First-principles data

Within DFT (PBE), Si substituting for Al in Ba2AlTaO6 [P4/mmm] (1 in 4) is found to have a lattice parameter along the a axis of 4.063 angstrom, a lattice parameter c of 7.928 angstrom, an average bond length at the dopant site (6 nearest neighbors) of 1.878 angstrom and an atomic volume change ΔΩ/Ω0 of -0.512 %.